crystal  symmetry  method  volume per atom [A^3/atom]
AuPdSn2  P-3m1  GGA-PBE  22